According to LDA, a free-standing 2D crystal of trigonal Zr2HfSe6 (P-31m) (2 monolayers) has an energy of cleavage of 0.27 J/m2.
At the PET-OMat-S+D3(BJ) (machine-learned potential) level, a sheet of PTeAsSe2 (Cm) (2 layers) shows an energy of cleavage of 0.55 J/m2.
At the r2SCAN+D3(BJ) level, a free-standing 2D crystal of 2H-PbI2 (P-3m1) (2 monolayers) shows an energy of cleavage of 0.17 J/m2.
According to r2SCAN+D3(BJ), a free-standing 2D crystal of monoclinic Sn3SSe5 (Cm) (2 monolayers) has an energy of cleavage of 0.30 J/m2.
According to PBE+D3(BJ), a free-standing 2D crystal of monoclinic SnZrSe4 (P2/m) (3 monolayers) has an energy of cleavage of 0.43 J/m2.
According to PBE+D3(BJ), a free-standing 2D crystal of monoclinic TaHfSSe3 (Cm) (layer number N = 1) has an energy of cleavage of 0.52 J/m2.
At the r2SCAN+D3(BJ) level, a free-standing 2D crystal of orthorhombic AlOCl (Pmmn) (2 monolayers) shows an energy of cleavage of 0.25 J/m2.
According to PBE+D3(BJ), a sheet of MoSeTe (Pmma) (1 layer) has an energy of cleavage of 0.57 J/m2.
At the r2SCAN+D3(BJ) level, a free-standing 2D crystal of monoclinic Sn2ZrS3Se3 (Cm) (2 monolayers) shows an energy of cleavage of 0.30 J/m2.
According to CHGNet 0.3.0+D3(BJ) (machine-learned potential), a free-standing 2D crystal of monoclinic TiS3 (P21/m) (2 monolayers) has an energy of cleavage of 0.46 J/m2.
According to r2SCAN+D3(BJ)-ATM, a free-standing 2D crystal of monoclinic Sn2ZrHfS8 (Pm) (layer number N = 1) has an energy of cleavage of 0.24 J/m2.
According to r2SCAN+D4, a free-standing 2D crystal of rhombohedral In2TeSe (R3m) (2 monolayers) has an energy of cleavage of 0.21 J/m2.